formula & system & functional & remark & result \\
\hline
Si(110), with one H on each top Si atom & etch step (*Si)(*SiH)2SiH + HBr(g) → (*Si)(*SiH)2SiBr + H2(g) (HBr replacing H), 1.25 nm² cell & HSE06-D3(BJ)//r²SCAN+rVV10 & not checked against measurements & E_ads of the reactant (negative if bound) -0.18 eV; energy of the separated products relative to the separated reactants -0.91 eV; relative energy of the adsorbed product state (separated reactants = 0) -0.22 eV \\
α-cristobalite SiO2(101) with 4.9 Q3 silanols (single Si-OH) per nm² & reaction O-HfCl3* + H2 → O-HfHCl2* + HCl (co-reactant's ligand exchange; following O-H* + HfCl4 → O-HfCl3* + HCl; the grafted Hf is bonded to one O and one OH of the surface), 1.63 nm² supercell & RPBE//r²SCAN+rVV10 & not checked against measurements & reactant adsorption energy (negative if bound) 0.01 eV; overall reaction energy, from separated reactants to separated products 1.66 eV; energy change from separated reactants to products still adsorbed on the surface 1.55 eV; desorption energy of the volatile product 0.11 eV \\